H-capped germanium (100)-(2×1) surface, one H on each atom of the dimers, reaction Ge-H* + aniline → Ge-NHPh* + H2, cell footprint 1.28 nm² by r²SCAN+rVV10 => H-H separation at the saddle point (bond formed in the reaction) 1.11 angstrom, dTS(N–Ge) of the bond formed in the reaction 2.09 angstrom, Ge–H separation at the saddle point for the bond that breaks 2.05 angstrom, N–H separation at the saddle point for the bond that breaks 1.23 angstrom, lower bound on ν_imag of the transition state 1417 cm^-1